Simulation summary

| Crystal | Space group | Case | Method | Remark | Result |
|---|---|---|---|---|---|
| Bi12ZnO20 sillenite | - | - | r2SCAN+rVV10 | - | ΔHf -1.29 eV atom⁻¹ |
| Cs2TlBiTe3 | P213, cubic | - | r2SCAN+rVV10 | - | volumetric mass density 5.74 g/cm3; energy of cohesion 2.75 eV atom⁻¹ |
| LaP2O2N3 | P21/c | - | DFT-r2SCAN | - | atomic volume 12.5 Å³ per atom |
| ScGa5(BO3)6 | P-3, trigonal | - | DD-r2SCANH with spin-orbit coupling | - | calculated electronic band gap 7.91 eV |
| Hf3CoIrCuInSb2 | P3m1, trigonal | (11-21) facet, ISPIN = 1 | DFT-r2SCAN | may be polar | surface energy γ 1.92 J m⁻² |
| chalcopyrite In0.5Al0.5As | - | - | DFT-r2SCAN | - | bulk modulus 67 GPa |
| RhPt2 | Cmcm, orthorhombic | (111) facet | r2SCAN+rVV10 | - | WF 5.16 eV |
| ScZr7Al6 | P-6m2, hexagonal | (11-22) facet | DFT-r2SCAN | - | WF 3.75 eV |